1. L12 Pd3Fe (space group Pm-3m), (311) facet, slab thickness = 4.6 Å: HSE03 (remark: doubtful: the cells may be in different spin or electronic states, so their differences needn't come from the stated change) density of states N(E) averaged over approximately E_F ± 0.2 eV 0.302 states/eV per atom, spin polarization near E_F -23.17 %, largest on-site spin moment 3.837 μB